Within r2SCAN, the (001) surface of BeCdSi2P4 [I-4] (ending in half a plane of P over BeSi, from the bulk band edges) is found to have an E_vac − E_CBM of 4.5 eV. Within HSE06, BaCoO6Se2 (100) [Pnma] (top layer SeO2, then O, from the bulk band edges) is found to have an E_vac − E_CBM of 2.5 eV. The (10-1) surface of Fe(SO4)F [C2/c] (ending in O over FeSO2F, from the bulk band edges) was studied in HSE06, where its E_vac − E_CBM equals 6.0 eV. FeMnO12V4 (010) [C2] (top layer 2 O, then FeV2, from the bulk band edges) was studied in HSE06, where its E_vac − E_CBM equals 5.3 eV. Within HSE06, H8O8SnSr2 (100) [P21/c] (top layer H (out of OH), then O, H, O (out of OH) and Sr, from the bulk band edges) is found to have an E_vac − E_CBM of 1.5 eV. Within r2SCAN, the (102) surface of CuTaS3 [Pnma] (ending in Cu over S, S, S, Ta, Ta, S and Cu, from the bulk band edges) is found to have an E_vac − E_CBM of 4.7 eV. The (0001) surface of BaMg2Bi2 [P-3m1] (ending in Mg over Bi, from the bulk band edges) was studied in r2SCAN+rVV10, where its E_vac − E_CBM equals 2.9 eV. Within HSE06, the (100) surface of KAlTe2 [I4/mcm] (ending in Te over KAl, from the bulk band edges) is found to have an E_vac − E_CBM of 3.4 eV. InLa3Te6 (111) [Cmc21] (top layer La, then Te, from the bulk band edges) was studied in HSE06, where its E_vac − E_CBM equals 3.8 eV. Within HSE06, 6H-zinc monoselenide (21-30) [P63mc] (top layer ZnSe, then ZnSe, from the bulk band edges) is found to have an E_vac − E_CBM of 4.0 eV. In the lab, ZnSe (cubic, F-43m) shows an electron affinity of 4.09 eV. Within r2SCAN+rVV10, olivine-type Mg2Se4Sn (121) (top layer Se (out of 3 Se), then 2 Se (out of 3 Se) and Se, from the bulk band edges) is found to have an E_vac − E_CBM of 4.6 eV. Within HSE06, the (110) surface of B20 RuGe [P213] (ending in Ge over RuGe, from the bulk band edges) is found to have an E_vac − E_CBM of 4.4 eV. The (011) surface of C6H4AgN5 [P-1] (ending in H over CH, CH, C and CN, from the bulk band edges) was studied in HSE06, where its E_vac − E_CBM equals 2.1 eV. Within HSE06, Br5RbSn2 (001) [I4/mcm] (top layer a half-occupied layer of Rb, then 2 Br, from the bulk band edges) is found to have an E_vac − E_CBM of 2.3 eV. Within HSE06, KPPdS4 (102) [P42/mnm] (top layer a half-occupied layer of P, then S, from the bulk band edges) is found to have an E_vac − E_CBM of 3.5 eV. Within HSE06, cubic strontium zirconium trioxide (210) (top layer a half-occupied layer of SrO, then ZrO2, from the bulk band edges) is found to have an E_vac − E_CBM of 0.5 eV. The (010) surface of Ba3In2(PO4)4 [P21/c] (ending in 2 O over O, from the bulk band edges) was studied in HSE06, where its E_vac − E_CBM equals 1.7 eV. Within HSE06, Ba3Bi2CaO9 (0001) [P-3m1] (top layer a half-occupied layer of Ca, then Ba, from the bulk band edges) is found to have an E_vac − E_CBM of 3.0 eV. Within r2SCAN+rVV10, the (011) surface of CsTmCdTe3 [Cmcm] (ending in Cd over Te, from the bulk band edges) (remark: 4f levels left out) is found to have an E_vac − E_CBM of 3.0 eV. Ca2Hf3O8 (110) [C2/m] (top layer O, then O and Ca, from the bulk band edges) was studied in HSE06, where its E_vac − E_CBM equals 1.5 eV. Within r2SCAN, the (101) surface of BaSrSi [Pnma] (ending in Ba over Si, from the bulk band edges) is found to have an E_vac − E_CBM of 2.1 eV. Ca3In2P4 (010) [Pnnm] (top layer Ca, then P, from the bulk band edges) was studied in HSE06, where its E_vac − E_CBM equals 1.9 eV. Within r2SCAN, the (11-1) surface of AuPO4 [C2/c] (ending in O (out of PO2) over PO (out of PO2) and O, from the bulk band edges) is found to have an E_vac − E_CBM of 5.9 eV. GeO5Sc2 (110) [C2/c] (top layer O, then Ge, from the bulk band edges) was studied in HSE06, where its E_vac − E_CBM equals 2.6 eV.